1. CaAu4Al8Si in P4mm, (100) surface, ending in Au2Al4Si over CaAu2Al4: r²SCAN electron work function 4.61 eV
2. tetragonal Ni<sub>2</sub>O(PO<sub>4</sub>) in I4<sub>1</sub>/amd, (103)-oriented surface, terminated by O over O, Ni and O: r²SCAN electron work function 6.98 eV
3. (111) cubic V<sub>6</sub>SiSb surface in Pm-3, terminated by 3 V over Sb: r²SCAN electron work function 3.84 eV
4. (100) tetragonal YPd<sub>5</sub>As surface in P4/mmm, terminated by a half-occupied layer of YPd<sub>2</sub> over Pd<sub>3</sub>As: r²SCAN electron work function 3.97 eV
5. Ti2Mo2Ru in I4/mmm, (101) surface, ending in half a plane of Ru over Mo: r²SCAN electron work function 3.69 eV
6. (01-12) rhombohedral Nb<sub>7</sub>Ni<sub>6</sub> surface in R-3m, terminated by NbNi<sub>2</sub> over Nb: r²SCAN electron work function 4.34 eV
7. La3Nb8O24 in C2/m, (001) surface, ending in 8 O over 4 Nb: r²SCAN electron work function 4.47 eV
8. (0001) Ta<sub>6</sub>Fe<sub>7</sub> mu phase surface, terminated by Ta over Fe: r²SCAN electron work function 4.42 eV
9. (100) cubic Laves phase NaAu<sub>2</sub> surface, terminated by a half-occupied layer of Au over Na: r²SCAN electron work function 3.86 eV
10. (001) tetragonal BaFeNiAs<sub>2</sub> surface in I-4m2, terminated by a half-occupied layer of Ba over As: r²SCAN electron work function 1.24 eV
11. (11-20) hexagonal ZrO surface in P-62m, terminated by 2 O over O: r²SCAN electron work function 3.53 eV
12. (100) tetragonal Pd<sub>5</sub>HgSe surface in P4/mmm, terminated by a half-occupied layer of Pd<sub>2</sub>Hg over Pd<sub>3</sub>Se: r²SCAN electron work function 4.69 eV
13. (001) monoclinic V<sub>7</sub>Al<sub>45</sub> surface in C2/m, terminated by a half-occupied layer of Al over Al and Al: r²SCAN electron work function 4.19 eV
14. (001) orthorhombic Hf<sub>3</sub>AlN surface in Cmcm, terminated by HfAl over Hf: r²SCAN electron work function 3.93 eV
15. (111) cubic LaMgZn<sub>2</sub> surface in Fm-3m, terminated by Mg over Zn: r²SCAN electron work function 3.65 eV
16. (001) monoclinic CaLaBiFeO<sub>6</sub> surface in Pc, terminated by 2 O over BiFe: r²SCAN electron work function 4.76 eV
17. (100) orthorhombic HfMnSi surface in Pnma, terminated by Mn over Si: r²SCAN electron work function 4.26 eV
18. (001) tetragonal FeGa<sub>5</sub> surface in I4/mcm, terminated by a half-occupied layer of Ga over 2 Ga: r²SCAN electron work function 4.36 eV
19. (112) tetragonal TiCrAl<sub>6</sub> surface in P4/mmm, terminated by TiCrAl<sub>6</sub> over TiCrAl<sub>6</sub>: r²SCAN electron work function 4.30 eV
20. (01-15) rhombohedral Ti<sub>4</sub>CN<sub>3</sub> surface in R-3m, terminated by a half-occupied layer of Ti over N, Ti and C: r²SCAN electron work function 2.93 eV
21. (100) cubic Sr<sub>8</sub>Rh<sub>5</sub> surface in Pm-3m, terminated by a half-occupied layer of Rh over 4 Sr: r²SCAN electron work function 3.28 eV
22. (112) tetragonal CrNi<sub>2</sub>Ir surface in I-4m2, terminated by CrNi<sub>2</sub>Ir over CrNi<sub>2</sub>Ir: r²SCAN electron work function 4.91 eV
23. michenerite (BiPdTe), (111)-oriented surface, terminated by a half-occupied layer of Bi over Te: r2SCAN+rVV10 electron work function 4.40 eV
24. (011) orthorhombic CaY<sub>4</sub>Bi<sub>5</sub> surface in Immm, terminated by a half-occupied layer of Ca over Bi: r2SCAN+rVV10 electron work function 4.00 eV
25. (211) tetragonal LuCu<sub>2</sub>O<sub>4</sub> surface in I4<sub>1</sub>/a, terminated by Cu over O: r²SCAN electron work function 4.47 eV
26. (110) tetragonal La<sub>4</sub>HfN<sub>5</sub> surface in I4, terminated by N over La: r²SCAN electron work function 1.56 eV
27. (0001) hexagonal Mn<sub>3</sub>Sn surface in P6<sub>3</sub>/mmc, terminated by Mn<sub>3</sub>Sn over Mn<sub>3</sub>Sn: r²SCAN electron work function 4.25 eV
28. Hf2Si in I4/mcm, (110) surface, ending in Hf over 2 Si: r²SCAN electron work function 3.08 eV
29. (010) orthorhombic Sr<sub>2</sub>Pd<sub>2</sub>Ge surface in Fdd2, terminated by Sr over 2 Pd: r²SCAN electron work function 2.24 eV
30. Pb2Se5 in P1, (100) surface, ending in 2 Se over Se: r2SCAN+rVV10 electron work function 5.47 eV
31. ThMoB4 in Cmmm, (110) surface, ending in 2 B over Th: r²SCAN electron work function 3.79 eV
32. (010) orthorhombic V<sub>2</sub>B<sub>3</sub> surface in Cmcm, terminated by V over B: r²SCAN electron work function 4.00 eV